First-principles data

At the HSE06 level, Cu substituting for Zn (site 2 of 2) in CdHgZn2Se4 (P1) (1 in 8) (remark: doubtful: it includes the strain energy of another functional's geometry) shows a substitution energy of 2.0 eV.

At the MACE-MPA-0 (machine-learned potential) level, lead on the silver site (Pb(Ag)) in SrAu2Ag2 (I4/mmm, #139) (1 of 10 replaced) shows a substitution energy of 0.0 eV.